Relaxed structures from a DFT study of interstitial C near the interface of nitrided SiO2 on the polar faces of 4H-SiC

They can include metastable forms and reference structures, such as a clean host or a free molecule. Learned potentials proposed many of the starting structures, and made any amorphous part.

A periodic cell (C167H6N26O124Si244, charge -2), relaxed in HSE06:
567
Lattice="10.6704 11.089 0 -11.524 11.089 0 -0.4669 -0.38 26.8402" pbc="T T T"
C -3.529 11.788 0.554
C 7.564 11.789 0.561
C 3.29 7.289 0.702
C 0.206 7.943 0.694
C -9.49 13.149 0.731
C 1.606 13.15 0.731
C 2.863 18.381 0.708
C -0.22 19.034 0.693
C -0.966 2.938 0.821
C -4.76 6.517 0.768
C -1.391 14.029 0.818
C -5.186 17.607 0.764
C 1.216 5.058 0.883
N -2.722 8.784 0.908
N 8.376 8.786 0.909
N -5.69 9.565 0.892
N 5.408 9.565 0.89
N -0.55 10.968 0.916
N 10.546 10.97 0.92
N -6.515 12.465 0.945
N 4.582 12.466 0.947
C 0.791 16.149 0.883
N -1.849 5.823 1.029
N -8.645 10.249 0.964
N 2.453 10.248 0.96
N -4.427 14.697 0.989
N 6.67 14.698 0.994
N -7.328 15.372 0.994
N 3.77 15.374 0.996
N -2.275 16.914 1.026
Si -6.069 7.854 1.31
Si 5.027 7.854 1.306
Si 1.994 8.548 1.347
Si -1.05 9.286 1.316
Si -3.991 10.006 1.277
Si 7.105 10.006 1.279
Si -1.79 12.222 1.327
Si 9.304 12.222 1.332
Si -1.477 20.376 1.318
Si 0.767 3.332 1.446
Si 2.947 5.516 1.445
Si -3.051 7.075 1.425
Si -6.956 10.757 1.388
Si 4.141 10.758 1.387
Si -9.945 11.413 1.382
Si 1.153 11.412 1.379
Si -4.839 12.991 1.366
Si 6.257 12.992 1.373
Si -7.761 13.677 1.386
Si 3.336 13.678 1.387
Si 0.342 14.422 1.445
Si 2.521 16.606 1.448
Si -3.477 18.166 1.424
Si 1.566 19.639 1.352
Si -2.321 4.136 1.457
Si -0.161 6.248 1.486
Si -2.747 15.226 1.452
Si -5.68 15.866 1.455
Si 5.417 15.867 1.46
Si -0.586 17.339 1.485
C -6.104 7.773 3.217
C 4.993 7.773 3.213
C 1.993 8.495 3.238
C -0.971 9.237 3.22
C -3.968 10.029 3.198
C 7.13 10.03 3.199
C -1.84 12.223 3.223
C 9.257 12.223 3.23
C 1.566 19.586 3.243
C -1.398 20.328 3.224
C 0.747 3.333 3.308
C -2.266 4.088 3.318
C 2.884 5.564 3.306
C -0.12 6.286 3.33
C -3.12 7.056 3.293
C -6.954 10.733 3.267
C 4.143 10.733 3.264
C -9.945 11.468 3.265
C 1.153 11.468 3.26
C -4.812 12.944 3.252
C 6.285 12.946 3.256
C -7.81 13.68 3.274
C 3.288 13.681 3.274
C 0.321 14.424 3.305
C -2.693 15.178 3.31
C -5.668 15.919 3.315
C 5.43 15.919 3.319
C 2.457 16.654 3.309
C -0.546 17.379 3.33
C -3.546 18.147 3.292
Si 0.3 1.605 3.901
Si 2.454 3.83 3.927
Si -0.55 4.561 3.939
Si -3.541 5.329 3.941
Si 4.583 6.064 3.921
Si 1.59 6.785 3.92
Si -1.409 7.537 3.919
Si -4.398 8.299 3.878
Si 6.697 8.299 3.876
Si -7.387 9.006 3.881
Si 3.709 9.006 3.878
Si 0.722 9.738 3.884
Si -2.259 10.487 3.858
Si 8.837 10.487 3.862
Si -5.246 11.23 3.893
Si 5.851 11.231 3.893
Si -8.236 11.959 3.907
Si 2.861 11.959 3.906
Si -0.126 12.694 3.895
Si -3.117 13.443 3.899
Si 7.979 13.442 3.908
Si -6.096 14.179 3.911
Si 5.002 14.179 3.915
Si 2.029 14.919 3.928
Si -0.977 15.652 3.933
Si -3.967 16.419 3.935
Si 4.156 17.152 3.926
Si 1.164 17.875 3.924
Si -1.835 18.628 3.92
Si 0.295 20.828 3.888
C 0.299 1.607 5.786
C 2.447 3.834 5.804
C -0.551 4.569 5.812
C -3.543 5.326 5.815
C 4.579 6.065 5.801
C 1.585 6.786 5.799
C -1.412 7.534 5.795
C -4.403 8.283 5.78
C 6.693 8.285 5.777
C -7.386 9.003 5.781
C 3.71 9.004 5.777
C 0.726 9.734 5.771
C -2.262 10.48 5.756
C 8.835 10.48 5.761
C -5.247 11.227 5.788
C 5.852 11.229 5.785
C -8.233 11.962 5.794
C 2.865 11.963 5.789
C -0.128 12.697 5.776
C -3.116 13.444 5.781
C 7.982 13.44 5.795
C -6.092 14.183 5.793
C 5.008 14.184 5.795
C 2.021 14.924 5.803
C -0.979 15.662 5.802
C -3.968 16.416 5.809
C 4.152 17.152 5.807
C 1.161 17.879 5.807
C -1.837 18.627 5.799
C 0.3 20.825 5.778
Si 0.735 3.336 6.417
Si -2.267 4.085 6.419
Si 2.875 5.565 6.424
Si -0.129 6.306 6.421
Si -3.119 7.051 6.432
Si -6.102 7.783 6.43
Si 4.992 7.788 6.43
Si 2.005 8.508 6.423
Si -0.98 9.254 6.413
Si -3.966 9.999 6.417
Si 7.126 10 6.417
Si -6.954 10.728 6.42
Si 4.145 10.732 6.417
Si -9.942 11.459 6.404
Si 1.154 11.458 6.402
Si -1.837 12.204 6.391
Si 9.26 12.199 6.403
Si -4.816 12.95 6.422
Si 6.276 12.948 6.433
Si -7.796 13.69 6.417
Si 3.305 13.688 6.418
Si 0.305 14.427 6.407
Si -2.692 15.174 6.412
Si -5.673 15.914 6.428
Si 5.423 15.911 6.439
Si 2.448 16.649 6.431
Si -0.555 17.392 6.419
Si -3.547 18.141 6.425
Si 1.582 19.601 6.429
Si -1.407 20.348 6.417
C -1.411 1.105 8.275
C 0.735 3.338 8.291
C -2.274 4.091 8.285
C -5.253 4.82 8.322
C 2.878 5.563 8.296
C -0.134 6.313 8.293
C -3.117 7.046 8.319
C -6.104 7.777 8.316
C 4.99 7.782 8.316
C -9.088 8.512 8.319
C 2.003 8.5 8.301
C -0.98 9.253 8.29
C -3.967 9.996 8.304
C 7.124 9.997 8.305
C -6.955 10.726 8.31
C 4.149 10.73 8.296
C -9.939 11.454 8.277
C 1.157 11.453 8.268
C -1.843 12.204 8.254
C -4.818 12.953 8.305
C 6.271 12.95 8.318
C -7.79 13.693 8.288
C 3.312 13.693 8.283
C 0.301 14.433 8.271
C -2.697 15.181 8.277
C -5.677 15.913 8.309
C 2.448 16.648 8.306
C -0.559 17.398 8.29
C -3.545 18.138 8.309
C -1.405 20.352 8.302
Si -1.007 2.84 8.867
Si 1.164 5.101 8.895
Si -1.829 5.807 8.943
Si 6.269 6.551 8.947
Si 8.41 8.776 8.941
Si 2.447 10.217 8.931
Si -11.641 10.986 8.932
Si -0.563 10.982 8.909
Si -3.533 11.721 8.94
Si 7.553 11.72 8.944
Si -6.525 12.456 8.939
Si -9.489 13.169 8.885
Si 1.605 13.185 8.866
Si -1.427 13.929 8.87
Si -4.393 14.684 8.936
Si -7.38 15.418 8.95
Si 0.733 16.175 8.906
Si -2.258 16.897 8.932
Si -0.133 19.113 8.947
Si -3.971 3.59 8.951
Si -4.824 6.544 8.957
Si -7.808 7.276 8.964
Si 3.283 7.283 8.97
Si 0.296 8.03 8.966
Si -2.678 8.774 8.954
Si -5.672 9.495 8.954
Si 5.414 9.502 8.966
Si -8.665 10.236 8.954
Si 4.557 12.45 8.965
Si 3.713 15.406 8.97
C -1.015 2.839 10.709
C 1.166 5.112 10.748
C -9.478 13.159 10.739
C 1.61 13.187 10.693
C -1.44 13.934 10.715
C -3.964 3.593 10.839
C -1.824 5.802 10.838
C -4.82 6.541 10.847
C -2.673 8.782 10.842
C 8.415 8.786 10.826
C -5.678 9.484 10.848
C 2.447 10.197 10.787
C -11.633 10.998 10.829
C -0.577 10.994 10.766
C -3.534 11.729 10.829
C 7.555 11.726 10.833
C -6.532 12.455 10.826
C -4.387 14.69 10.822
C -7.376 15.416 10.85
C 0.729 16.185 10.769
C -2.254 16.898 10.823
C -5.249 17.636 10.834
C -0.143 19.115 10.842
C -7.817 7.269 10.863
C 3.275 7.271 10.87
C 0.283 8.027 10.873
C 5.409 9.493 10.863
C -8.671 10.232 10.859
C 4.546 12.45 10.865
C 3.711 15.404 10.874
Si 0.73 3.34 11.136
Si 0.303 14.399 11.195
Si 1.158 11.47 11.345
Si -1.393 1.148 11.428
Si -2.236 4.066 11.441
Si -3.101 7.055 11.448
Si -1.799 12.241 11.449
Si -4.822 12.963 11.434
Si -2.659 15.161 11.434
Si -3.535 18.143 11.428
Si -5.243 4.815 11.49
Si 2.847 5.544 11.493
Si -0.118 6.288 11.5
Si -6.108 7.75 11.498
Si 4.981 7.756 11.499
Si -9.11 8.497 11.48
Si 1.983 8.518 11.536
Si -0.958 9.31 11.507
Si -3.965 10.006 11.462
Si 7.114 10.003 11.463
Si -6.952 10.726 11.458
Si 4.1 10.723 11.529
Si -9.934 11.488 11.493
Si 6.255 12.956 11.462
Si -7.818 13.69 11.454
Si 3.236 13.666 11.519
Si -5.659 15.914 11.473
Si 2.413 16.624 11.501
Si -0.549 17.378 11.475
Si -1.403 20.374 11.461
C 0.733 3.329 12.857
C 0.291 14.39 12.929
C 1.383 11.23 13.041
C -1.368 1.176 13.315
C -3.087 7.062 13.311
C -3.975 10.02 13.345
C 7.135 10.011 13.345
C -6.957 10.712 13.345
C -1.812 12.294 13.339
C -4.852 12.982 13.3
C 6.252 12.967 13.329
C -2.631 15.166 13.344
C -3.522 18.158 13.288
C -2.196 4.05 13.354
C -5.202 4.822 13.395
C 2.834 5.473 13.421
C -0.124 6.246 13.445
C -6.123 7.722 13.418
C 4.984 7.707 13.407
C 1.987 8.429 13.428
C -9.127 8.494 13.363
C -0.964 9.339 13.42
C 4.155 10.686 13.435
C -7.837 13.693 13.357
C 3.212 13.689 13.439
C -5.619 15.919 13.383
C 2.389 16.605 13.427
C -0.562 17.386 13.405
C -1.399 20.411 13.361
C -9.931 11.51 13.472
Si 0.355 1.841 13.874
Si -2.691 2.358 13.922
Si 2.213 3.726 13.87
Si -0.373 4.384 13.888
Si -3.44 5.331 13.923
Si -7.41 8.982 13.92
Si 8.825 10.557 13.922
Si -5.262 11.254 13.934
Si -3.127 13.464 13.903
Si 1.755 14.843 13.932
Si -0.812 15.545 13.878
Si -3.865 16.435 13.909
Si -1.847 18.692 13.934
Si 4.555 5.961 14.041
Si -1.397 7.605 13.973
Si -4.386 8.274 13.968
Si 6.701 8.268 13.957
Si 3.69 8.955 13.964
Si -10.376 9.753 14.047
Si -2.262 10.581 13.963
Si 5.836 11.232 13.978
Si -8.189 11.976 13.988
Si -6.108 14.218 13.975
Si 4.965 14.199 14.007
Si -6.551 5.955 14.053
Si 1.579 6.7 14.094
Si 0.776 9.842 14.127
Si 2.782 11.928 14.122
Si 1.133 17.831 14.069
Si -0.157 13.05 14.155
C 0.954 11.703 14.49
C 0.74 3.285 15.165
C 0.22 14.665 15.242
H -4.381 8.269 15.449
H 6.722 8.259 15.438
O -3.159 5.439 15.539
O -7.622 8.944 15.542
O -3.163 13.311 15.549
O -3.582 16.576 15.526
O -2.627 2.191 15.563
O 3.542 8.798 15.592
O 8.655 10.738 15.569
O -2.564 10.763 15.593
O -7.896 12.06 15.615
O 4.568 5.68 15.685
N -1.576 7.731 15.692
N -5.234 11.513 15.679
N 5.993 11.494 15.717
O 3.396 12.048 15.704
N -6.167 14.196 15.74
O 4.117 16.75 15.696
N -2.016 18.896 15.652
N 5.041 14.208 15.768
N 0.304 20.548 15.799
N 1.656 6.641 15.884
N 0.802 9.233 15.877
N 1.175 17.909 15.853
Si 7.6 11.839 16.188
Si -3.613 11.872 16.173
H 0.726 3.249 16.252
Si 2.177 8.287 16.305
Si -8.984 8.456 16.273
Si -6.48 12.56 16.273
Si 4.768 12.564 16.324
H 0.194 14.723 16.326
Si -2.099 6.276 16.429
Si -2.574 17.464 16.423
O -0.754 5.358 16.694
Si -0.551 8.675 16.731
Si -6.515 15.587 16.719
Si 4.605 15.575 16.729
Si -1.05 19.901 16.678
O -1.229 16.596 16.775
Si 0.611 6.145 17.182
Si 0.154 17.38 17.17
O -4.991 5.188 17.735
O -5.401 16.253 17.711
O -3.37 17.946 17.717
O -0.387 18.824 17.715
O -2.848 6.715 17.767
O 0.012 7.546 17.773
O 2.647 8.216 17.843
O -8.518 8.47 17.802
O -1.261 9.622 17.845
O 7.605 11.944 17.775
O -3.626 12.002 17.756
O -7.601 15.027 17.834
O 3.513 14.994 17.828
O -1.75 20.803 17.831
O -6.64 12.608 17.892
O 4.654 12.65 17.956
Si -4.209 6.346 18.527
Si -4.674 17.448 18.509
O 1.14 5.547 18.631
O 0.721 16.778 18.596
O 5.895 7.647 18.722
O -5.101 7.693 18.684
Si 3.623 13.647 18.733
Si -7.533 13.68 18.74
O 0.279 0.663 18.846
O -0.161 11.747 18.839
O 2.164 12.974 18.882
O -9.017 13.088 18.967
O 1.999 10.318 19.24
Si -1.072 10.448 19.203
Si -3.894 11.474 19.241
Si -1.51 21.565 19.226
Si 2.461 8.774 19.322
Si -8.622 8.871 19.341
O 6.049 10.319 19.282
O -5.076 10.359 19.293
Si 7.216 11.452 19.25
O -9.015 10.438 19.401
Si 1.323 11.765 19.491
Si -9.803 11.841 19.578
Si 5.509 8.845 19.736
Si -5.549 8.855 19.714
O -2.529 10.805 19.732
O 8.578 10.817 19.814
O -4.068 16.909 19.902
O -3.674 5.819 19.956
Si 0.67 6.325 20.012
O -7.138 8.776 19.96
O 3.924 8.822 20.009
Si 0.26 17.487 20.014
O -0.966 6.179 20.136
O 1.432 7.777 20.098
O -4.091 12.802 20.139
O 6.977 12.784 20.131
O -1.377 17.319 20.124
O 1.018 18.941 20.083
O -6.907 13.871 20.213
O 4.153 13.882 20.24
O -0.387 9.816 20.576
O -0.79 20.914 20.569
Si -2.304 5.488 20.748
Si -2.715 16.609 20.731
O -2.191 3.858 20.83
O -2.598 14.98 20.839
O -4.862 8.493 21.124
O 6.199 8.473 21.144
O 1.093 11.898 21.109
O -10.109 11.975 21.178
Si -3.192 2.679 21.321
Si -3.604 13.798 21.322
O 1.17 5.625 21.401
O 0.764 16.773 21.388
Si -6.396 13.701 21.729
Si 4.689 13.687 21.74
Si -10.884 10.694 21.832
Si 0.238 10.694 21.805
O 6.113 14.448 21.885
O -4.98 14.476 21.87
O -2.525 6.058 22.238
O -3.426 10.415 22.162
O 7.61 10.407 22.178
O -6.076 12.169 22.168
O 5.001 12.15 22.172
O -2.962 17.197 22.208
O -2.459 1.824 22.491
Si -4.444 9.216 22.483
Si 6.604 9.201 22.505
O -2.888 12.944 22.501
O -0.954 11.234 22.736
O -7.529 14.209 22.75
O -0.569 0.055 22.779
O -9.828 9.935 22.802
O 1.25 9.923 22.814
O 3.575 14.199 22.777
Si 1.283 5.764 22.996
Si -2.517 11.447 22.994
Si 8.544 11.414 23.006
Si 0.868 16.872 22.99
O -5.721 9.824 23.256
O 5.33 9.81 23.28
O -3.729 8.138 23.404
O 7.334 8.138 23.43
O 1.841 4.361 23.543
Si -3.361 6.584 23.488
O 2.327 6.907 23.454
Si -6.212 11.327 23.541
O 1.416 15.458 23.514
Si -3.791 17.68 23.483
O 1.914 18.006 23.462
Si 4.859 11.322 23.553
O -4.704 5.704 23.689
O -5.12 16.779 23.686
O -0.515 17.201 23.75
O -0.096 6.101 23.759
O -7.77 11.289 23.885
O 3.303 11.297 23.899
Si 3.193 3.658 24.033
Si 2.759 14.755 24.038
Si -9.051 10.366 24.161
Si 2.03 10.358 24.168
O -2.867 11.125 24.561
O 8.199 11.105 24.575
O -6.515 7.325 24.688
O 4.576 7.308 24.666
O 4.204 4.675 24.779
Si -5.81 5.872 24.84
Si 5.292 5.863 24.834
O -2.46 6.531 24.81
Si -8.11 7.526 24.801
Si 2.981 7.515 24.79
O -5.357 11.956 24.784
O 5.721 11.957 24.791
O 3.759 15.785 24.782
O -2.877 17.621 24.794
O 2.549 9.045 24.929
O -8.544 9.055 24.931
Si -0.975 6.044 25.113
O -9.998 11.235 25.129
O 1.088 11.231 25.14
O -8.867 13.625 25.069
O 2.214 13.64 25.074
Si -1.393 17.14 25.106
O -0.042 2.171 25.234
O -0.472 13.261 25.232
O -2.815 2.36 25.368
O -3.241 13.46 25.368
O -1.124 4.467 25.491
Si -3.898 11.954 25.518
Si 7.181 11.951 25.526
O -1.54 15.563 25.486
Si 1.436 1.661 25.695
Si 1.004 12.75 25.697
Si -1.357 2.909 25.847
Si -1.781 14.005 25.846
O 2.549 6.709 26.137
O -0.299 7.137 26.141
O 2.117 17.808 26.143
O -0.725 18.233 26.138
O -4.997 5.879 26.227
O -5.422 16.975 26.222
H 0.789 4.682 26.634
H 0.365 15.775 26.634
